1. Ga6CaBaSiGe in Amm2, No. 38: AM05 (remark: doubtful: it includes the strain energy of another functional's geometry) mixing energy relative to Ba2Ga6SiGe and Ca2Ga6SiGe in the Amm2 structure 6.137 meV per atom